DFT results

When SbSe [C2/m] is calculated with r²SCAN+rVV10, the density of states at the Fermi energy including spin-orbit interaction is 0.07 per eV per atom.